Simulation summary

Q: What does GGA-PBEsol give for diffusion of the pair of substitutional Cu and a vacancy on Ti sites along the Σ17 (410)[001] symmetric tilt grain boundary in rock-salt TiN (remark: not checked against measurements)?
A: The E_segr vs the same defect in bulk TiN (<0 = bound) is -1.42 eV.